| Formula | Symmetry | Theory | Enthalpy of mixing ΔH_mix from the R-3m end members Al2ZrN2 and Al2HfN2 [meV/atom] |
|---|---|---|---|
| monoclinic ordered Al2Hf0.5Zr0.5N2 | P2/m | RPA@r2SCAN | 2.300 |